{"formula": "(0 1 0)-oriented Pb6S5Te surface", "sg": "C2/m, #12", "case": "d_slab = 12.8 Å", "xc": "r2SCAN+SOC", "remark": "doubtful: it includes the strain energy of another functional's geometry", "surface energy σ [J/m2]": 0.3}